DFT results

Calculations on Cr substituting for Fe in FeCo2S4 in I41/amd (1 in 4) with DFT (PBEsol) yield a N(E) within ~0.4 eV of EF of 0.735 states/eV per atom.
Calculations on orthorhombic YbCuBi in Cmc2_1 with DFT (PBEsol) yield a N(E) within ~0.4 eV of EF of 3.593 states/eV per atom.
With r2SCAN+SOC, we obtain for a Si_V center in Cr3Si-type V3Ge (1 in every 24 substituted) a N(E) within ~0.4 eV of EF of 0.959 states/eV per atom.
With DFT (LDA), we obtain for TiSnTaSe6 in P3m1 a N(E) within ~0.4 eV of EF of 0.369 states/eV per atom.